Simulation summary

With r²SCAN, we obtain for non-crystalline Co–Zr (90 at.% Co and 10 at.% Zr) (remark: a learned potential made the glass; the density missed its lab check) an elastic modulus (E) of 127.303 GPa, a mean coordination by solid-angle shells of 12.520 and a mean bond length by solid-angle shells of 2.578 Å. With r²SCAN, we obtain for non-crystalline Zr$_{0.54}$Ta$_{0.46}$ (remark: a learned potential made the glass) an elastic modulus (E) of 70.865 GPa. With r²SCAN, we obtain for non-crystalline Cu$_{0.5}$Ti$_{0.37}$Hf$_{0.13}$ (remark: a learned potential made the glass; the density missed its lab check) an elastic modulus (E) of 87.763 GPa, a mean coordination by solid-angle shells of 12.287 and a mean bond length by solid-angle shells of 2.768 Å. Calculations on non-crystalline Mg$_{0.57}$W$_{0.3}$Ta$_{0.13}$ with r²SCAN (remark: a learned potential made the glass) yield an elastic modulus (E) of 67.463 GPa.